DFT results

1. Al4SiO8 [C2/m, monoclinic]: r2SCAN+rVV10 lattice contribution to the thermal conductivity at 300 K, maximized over direction (Boltzmann equation, r2SCAN functional) 42.87 W m⁻¹ K⁻¹
2. YRhSn intermetallic [P-62m, hexagonal]: DFT-PBEsol square-wire resistivity ρ (w = 8 nm, T = 300 K) 52.6 μΩ cm